Calculated properties

Formula, System, Theory, Remark, Result
ScF3(100) at its sixfold site, "reaction Sc* + 3 F* + 2 SiCl4(g) → Sc vacancy + ScFCl2(g) + 2 SiFCl3(g) at a top Sc atom (originally bonded to 6 F), 1.62 nm² cell", r²SCAN+rVV10, this method missed its lab check on which materials etch; includes a rearrangement of the surface; the vacancy's form may be peculiar to r2SCAN+rVV10, energy of the overall reaction per atom removed 3.72 eV
organosilicate glass (SiCOH) with 25% of its bridges as Si-CH2-Si (Si32C16O48H32 model), "one HF molecule, closest guest–host pair H···O at 1.59 Å, in one cell's bottleneck, bounded by a ring of 7 Si plus 7 O and centred 2.42 Å from the nearest atom of the glass without the guest", rev-vdW-DF2 on r²SCAN+rVV10 geometries, not checked against measurements; the glass is a bond-switching model, "percolation barrier for permeation through the glass, measured from the free gas -0.10 eV; ETS − E_min for diffusion (TS: highest point of the easiest path through the glass, min: lowest-energy site) 0.47 eV"
gaseous TiCl4, -, ωB97X-D3(BJ), -, μ 0.00 D
a-HfO2 slab with 6.7 surface OH per nm², "reaction O-H* + HfCp2Cl2 → O-Hf(C5H5)2Cl* + HCl (HfCp2Cl2 = dichlorobis(cyclopentadienyl)hafnium) at a full inhibitor layer of aniline (bound by aniline + OH* → C6H6N* + H2O; 4.2 per nm²), less one molecule per cell,, 1.19 nm² supercell", rev-vdW-DF2//r²SCAN+rVV10, "not checked against measurements; a surface atom is drawn up, over an unknown barrier; one patch of a glass that a learned potential made", net reaction energy with reactants and products at infinite separation 1.61 eV